Calculated properties

YHI2 (R3m) / rVV10 / single-crystal elastic constant C33 38.35 GPa / single-crystal elastic constant C44 7.79 GPa / Voigt-Reuss-Hill Poisson ratio ν_VRH 0.261
Mg3LaAl8 (P3m1) / SG4 / single-crystal elastic constant C33 126.4 GPa / single-crystal elastic constant C44 34.64 GPa / Voigt-Reuss-Hill Poisson ratio ν_VRH 0.276
SrY2S3 (P-3m1) / DFT (PBEsol) / single-crystal elastic constant C33 130.9 GPa / single-crystal elastic constant C44 69.97 GPa / Voigt-Reuss-Hill Poisson ratio ν_VRH 0.267 / polycrystalline longitudinal sound velocity 5.633 km/s / vt (polycrystal) 3.176 km/s / elastic Debye temperature θD 375.1 K
Rb2TeBr4I2 (I4/m) / DFT (PBEsol) / single-crystal elastic constant C33 19.34 GPa / single-crystal elastic constant C44 4.84 GPa / Voigt-Reuss-Hill Poisson ratio ν_VRH 0.317 / polycrystalline longitudinal sound velocity 1.982 km/s / vt (polycrystal) 1.027 km/s / elastic Debye temperature θD 102.6 K
Sc3NiGa3Ge2 (P-62m) / DFT (PBEsol) / single-crystal elastic constant C33 190.3 GPa / single-crystal elastic constant C44 85.78 GPa / Voigt-Reuss-Hill Poisson ratio ν_VRH 0.265 / polycrystalline longitudinal sound velocity 5.376 km/s / vt (polycrystal) 3.039 km/s / elastic Debye temperature θD 396.0 K
CsTlSe2 (I4/mcm) / DFT (r2SCAN) / single-crystal elastic constant C33 65.10 GPa / single-crystal elastic constant C44 8.67 GPa / Voigt-Reuss-Hill Poisson ratio ν_VRH 0.269 / polycrystalline longitudinal sound velocity 2.380 km/s / vt (polycrystal) 1.339 km/s / elastic Debye temperature θD 135.7 K
AgZn2TlS4 (I-42m) / DFT (PBEsol) / single-crystal elastic constant C33 88.31 GPa / single-crystal elastic constant C44 31.61 GPa / highest phonon frequency at q = 0 for the cell used in the calculation 305.8 cm⁻¹ / Voigt-Reuss-Hill Poisson ratio ν_VRH 0.352 / polycrystalline longitudinal sound velocity 4.232 km/s / vt (polycrystal) 2.025 km/s
Zr3RhPd2Al3 (P-62m) / DFT (PBEsol) / single-crystal elastic constant C33 147.0 GPa / single-crystal elastic constant C44 74.62 GPa / Voigt-Reuss-Hill Poisson ratio ν_VRH 0.394 / polycrystalline longitudinal sound velocity 5.210 km/s / vt (polycrystal) 2.183 km/s / elastic Debye temperature θD 284.6 K
Nb3Ru4Cu (I4/mmm) / DFT (PBEsol) / single-crystal elastic constant C33 371.1 GPa / single-crystal elastic constant C44 106.4 GPa / Voigt-Reuss-Hill Poisson ratio ν_VRH 0.324 / polycrystalline longitudinal sound velocity 6.061 km/s / vt (polycrystal) 3.093 km/s / elastic Debye temperature θD 420.7 K
Pd4Ni (I4/mmm) / DFT (PBEsol) / single-crystal elastic constant C33 249.2 GPa / single-crystal elastic constant C44 104.2 GPa / highest spin magnetic moment among all atomic sites 0.888 Bohr magnetons / Voigt-Reuss-Hill Poisson ratio ν_VRH 0.346 / polycrystalline longitudinal sound velocity 5.055 km/s / vt (polycrystal) 2.452 km/s
Pt6In8Si (R-3) / DFT (r2SCAN) / single-crystal elastic constant C33 198.2 GPa / single-crystal elastic constant C44 57.92 GPa / Voigt-Reuss-Hill Poisson ratio ν_VRH 0.338 / polycrystalline longitudinal sound velocity 3.998 km/s / vt (polycrystal) 1.976 km/s / elastic Debye temperature θD 245.3 K
Sr3NiAl3Ge2 (P-62m) / HISS / single-crystal elastic constant C33 122.5 GPa / single-crystal elastic constant C44 58.28 GPa / Voigt-Reuss-Hill Poisson ratio ν_VRH 0.220
Tl2TaCl6 (P-3m1) / DFT (PBEsol) / single-crystal elastic constant C33 17.81 GPa / single-crystal elastic constant C44 0.43 GPa / highest phonon frequency at q = 0 for the cell used in the calculation 341.7 cm⁻¹ / Voigt-Reuss-Hill Poisson ratio ν_VRH 0.357
Mo6Cr7 (R-3m) / DFT (PBEsol) / single-crystal elastic constant C33 432.8 GPa / single-crystal elastic constant C44 73.39 GPa / Voigt-Reuss-Hill Poisson ratio ν_VRH 0.362 / polycrystalline longitudinal sound velocity 6.548 km/s / vt (polycrystal) 3.046 km/s / elastic Debye temperature θD 431.7 K
Ag2AuVS4 (I-42m) / DFT (PBEsol) / single-crystal elastic constant C33 85.79 GPa / single-crystal elastic constant C44 8.27 GPa / Voigt-Reuss-Hill Poisson ratio ν_VRH 0.446 / polycrystalline longitudinal sound velocity 3.868 km/s / vt (polycrystal) 1.213 km/s / elastic Debye temperature θD 149.0 K
Cu4Al3 (R3) / DFT (PBEsol) / single-crystal elastic constant C33 245.6 GPa / single-crystal elastic constant C44 40.82 GPa / highest phonon frequency at q = 0 for the cell used in the calculation 363.0 cm⁻¹ / Voigt-Reuss-Hill Poisson ratio ν_VRH 0.335 / polycrystalline longitudinal sound velocity 5.600 km/s / vt (polycrystal) 2.789 km/s
Ta3WRu2 (P4/mmm) / DFT (PBEsol) / single-crystal elastic constant C33 430.5 GPa / single-crystal elastic constant C44 96.42 GPa / Voigt-Reuss-Hill Poisson ratio ν_VRH 0.343 / polycrystalline longitudinal sound velocity 4.932 km/s / vt (polycrystal) 2.409 km/s / elastic Debye temperature θD 320.8 K
HfTi2Ga2 (P4/mbm) / DFT (PBEsol) / single-crystal elastic constant C33 186.8 GPa / single-crystal elastic constant C44 102.3 GPa / Voigt-Reuss-Hill Poisson ratio ν_VRH 0.233
Ta3Nb4N7 (P3m1) / DFT (PBEsol) / single-crystal elastic constant C33 824.6 GPa / single-crystal elastic constant C44 242.2 GPa / Voigt-Reuss-Hill Poisson ratio ν_VRH 0.219
WMoPd4 (P4/mmm) / DFT (PBEsol) / single-crystal elastic constant C33 350.5 GPa / single-crystal elastic constant C44 126.9 GPa / Voigt-Reuss-Hill Poisson ratio ν_VRH 0.307 / polycrystalline longitudinal sound velocity 5.335 km/s / vt (polycrystal) 2.815 km/s / elastic Debye temperature θD 382.6 K
Ba4Se3Te (I4/mmm) / DFT (PBEsol) / single-crystal elastic constant C33 90.51 GPa / single-crystal elastic constant C44 14.25 GPa / Voigt-Reuss-Hill Poisson ratio ν_VRH 0.260 / polycrystalline longitudinal sound velocity 3.601 km/s / vt (polycrystal) 2.053 km/s / elastic Debye temperature θD 203.6 K
FeCu2Al4 (I4/mmm) / hybrid DFT (HSE06) / single-crystal elastic constant C33 196.8 GPa / single-crystal elastic constant C44 88.67 GPa / Voigt-Reuss-Hill Poisson ratio ν_VRH 0.246
TiAuAl2 (P4/mmm) / DFT (PBEsol) / single-crystal elastic constant C33 205.9 GPa / single-crystal elastic constant C44 81.01 GPa / Voigt-Reuss-Hill Poisson ratio ν_VRH 0.274
ScRh2Pt (P4/mmm) / hybrid DFT (HSE06) / single-crystal elastic constant C33 318.6 GPa / single-crystal elastic constant C44 145.8 GPa / Voigt-Reuss-Hill Poisson ratio ν_VRH 0.273
MgFe6P4 (P-6m2) / HISS / single-crystal elastic constant C33 440.6 GPa / single-crystal elastic constant C44 175.1 GPa / Voigt-Reuss-Hill Poisson ratio ν_VRH 0.226
LaNiCu2 (P6_3/mmc) / optPBE-vdW / single-crystal elastic constant C33 117.9 GPa / single-crystal elastic constant C44 16.71 GPa / Voigt-Reuss-Hill Poisson ratio ν_VRH 0.382
LaY3Ag2 (P4/mmm) / DFT (r2SCAN) / single-crystal elastic constant C33 62.51 GPa / single-crystal elastic constant C44 29.67 GPa / Voigt-Reuss-Hill Poisson ratio ν_VRH 0.289 / polycrystalline longitudinal sound velocity 3.562 km/s / vt (polycrystal) 1.941 km/s / elastic Debye temperature θD 212.7 K
Ca2MgAu (P4/mmm) / DFT (PBEsol) / single-crystal elastic constant C33 34.43 GPa / single-crystal elastic constant C44 26.58 GPa / Voigt-Reuss-Hill Poisson ratio ν_VRH 0.275 / polycrystalline longitudinal sound velocity 3.501 km/s / vt (polycrystal) 1.949 km/s / elastic Debye temperature θD 216.9 K
Ni4CuAl5 (P4/mmm) / DFT (PBEsol) / single-crystal elastic constant C33 208.7 GPa / single-crystal elastic constant C44 123.9 GPa / Voigt-Reuss-Hill Poisson ratio ν_VRH 0.309 / polycrystalline longitudinal sound velocity 6.584 km/s / vt (polycrystal) 3.461 km/s / elastic Debye temperature θD 504.3 K
Yb5Si3 (P6_3/mcm) / DFT (PBEsol) / single-crystal elastic constant C33 81.99 GPa / single-crystal elastic constant C44 23.71 GPa / Voigt-Reuss-Hill Poisson ratio ν_VRH 0.250 / polycrystalline longitudinal sound velocity 3.366 km/s / vt (polycrystal) 1.943 km/s / elastic Debye temperature θD 222.6 K
CsRb2Ag3Bi2 (R-3m) / DFT (r2SCAN) / single-crystal elastic constant C33 30.39 GPa / single-crystal elastic constant C44 11.30 GPa / Voigt-Reuss-Hill Poisson ratio ν_VRH 0.285 / polycrystalline longitudinal sound velocity 2.212 km/s / vt (polycrystal) 1.213 km/s / elastic Debye temperature θD 121.8 K
Sc4C2SSe (P-6m2) / DFT (PBEsol) / single-crystal elastic constant C33 264.1 GPa / single-crystal elastic constant C44 96.51 GPa / Voigt-Reuss-Hill Poisson ratio ν_VRH 0.213 / polycrystalline longitudinal sound velocity 7.703 km/s / vt (polycrystal) 4.654 km/s / elastic Debye temperature θD 616.2 K